We ran DFT-r2SCAN on Fe3Pd in Pm-3n and found that its density is 8.71 g/cm³, its energy above competing phases is 64 meV/atom, its cohesive energy is 4.53 eV/atom and its states at Fermi level is 0.60 per eV per atom. We ran the Wannier-Mott model (on r2SCAN's masses and permittivity) on Mg9HgAl4Se16 in C2 (remark: by the Wannier-Mott model) and found that its calculated binding energy of the exciton that the optical gap counts is 0.11 eV. We ran r2SCAN+rVV10 on Y8Bi7Te9 in Pmm2 and found that its shear modulus is 34 GPa and its Young's modulus is 86 GPa. We ran DFT-r2SCAN on Ir2Cu3 in P4/nmm and found that its calculated band gap is 0.00 eV.